Task: estimate the PBEsol on HSE06 geometries result for an N vacancy (charge -1; 6.0 Å into the GaN from the interface at the N face (000-1) of GaN; nearest its centre are Ga at 1.8 Å, Ga at 1.8 Å and Ga at 1.8 Å) in a stack of Si₃N₄ on the polar planes of GaN (remark: atoms' shifts narrowly missed their lab check; one small model of the interface).
Answer: initial-state Ga 2p binding energy shift due to the defect, for a single atom 3.2 Å from the defect centre -0.39 eV, initial-state N 1s binding energy shift due to the defect, for a single atom 3.2 Å from the defect centre -0.46 eV, change in N 1s binding energy on introducing the defect (initial-state model, 5-atom average at 3.3 Å from the defect centre) -0.50 eV and initial-state N 1s binding energy shift due to the defect, for a single atom 3.4 Å from the defect centre -0.69 eV

Q: What does PBEsol on HSE06 geometries give for an N vacancy (charge +3; 6.1 Å into the Al0.25Ga0.75N from the interface at the Ga face (0001) of GaN; nearest its centre are Ga at 2.4 Å, Ga at 2.4 Å and Ga at 2.4 Å) in a stack of fully strained Al₀.₂₅Ga₀.₇₅N epilayer on GaN(0001) (remark: atoms' shifts narrowly missed their lab check; one small model of the interface; the alloy is an ordered stand-in)?
A: The change in Ga 2p binding energy on introducing the defect (initial-state model, 3-atom average at 2.4 Å from the defect centre) is 1.91 eV, the initial-state Al 2p binding energy shift due to the defect, for a single atom 2.7 Å from the defect centre is 1.44 eV, the change in N 1s binding energy on introducing the defect (initial-state model, 3-atom average at 3.1 Å from the defect centre) is 0.90 eV, the defect-induced N 1s core-level binding energy shift (initial-state approximation, mean of 6 atoms at 3.2 Å from the defect centre, lower-valued of 2 groups there) is 1.22 eV, the defect-induced N 1s BE shift without final-state effects (mean of 3 atoms 3.2 Å from the defect center, higher signed value of the 2 site types there) is 1.29 eV and the initial-state Al 2p binding energy shift due to the defect, for a single atom 3.2 Å from the defect centre is 1.18 eV.